Simulation summary

At the HSE06 level, Ga on As's site next to Te on As's site in zinc-blende GaAs in F-43m (charge 0, spin 1/2, about Cs symmetry, nucleus: As with 4 Ga at 2.45 to 2.46 Å, 4.1 Å from the atom with the most spin, mean of 2 alike) (remark: the isotropic part lacks core polarization; in a test radical the isotropic part was over 25% off the all-electron value) shows a principal ⁷⁵As hyperfine value (smallest in size) of 9.01 MHz, a principal ⁷⁵As hyperfine value (middle in size) of 11.9 MHz and a principal ⁷⁵As hyperfine value (largest in size) of 52.8 MHz.